Simulation summary

Within r2SCAN+U, Co3Ti(PO4)4 (space group Pm, monoclinic) is found to have a total magnetic moment per atom of 0.00 μ_B/atom.